1. (111)-oriented copper with 1.5 × 10¹⁴ fluorine atoms/cm² added to its bare surface, recoil ejection of CuF from the surface, kick along the outward normal to the group CuF as a whole with ligands that it shared with its neighbours, which has 9 Cu-Cu and 2 F-Cu bonds to the surface and whose Cu lies 1.40 Å below the highest atom, 0.66 nm² cell at 0 K, one trajectory after a recoil of 5.423 eV: r²SCAN molecular dynamics (remark: may be off, as the trajectory didn't conserve energy well) upward displacement of the CuF after 15.36 fs 0.540 Å, upward displacement of the CuF after 30.81 fs 1.03 Å, upward displacement of the CuF after 47.17 fs 1.51 Å, upward displacement of the CuF after 66.33 fs 2.00 Å, upward displacement of the CuF after 89.22 fs 2.51 Å, upward displacement of the CuF after 115.37 fs 3.01 Å